Calculated properties

Within r2SCAN meta-GGA, the (10-10) face of Na2In3Ge3 [#185] is found to have an electron work function of 3.9 eV.

SnBi6Sb2Se [#44] was studied in r2SCAN+rVV10, where its energy width of the hyperbolic regime equals 0.00 eV, its chroma in the L*a*b* color space equals 1, its lightness in CIE L*a*b* colour space equals 90, its redness (a*) equals 0.00, its color coordinate b* equals 1 and its fraction of incident solar radiation absorbed by a flat surface equals 28 %.

Within r2SCAN meta-GGA, Co2Fe4TeSe5 [#25] is found to have a volumetric mass density of 5.25 g/cm³, an energy above the convex hull of competing phases of 32 meV atom⁻¹ and an atomisation energy per atom of 3.91 eV/atom.

Within r2SCAN+rVV10, TiNb2 [#164] is found to have a magnetic moment of 0.0 μ_B/atom.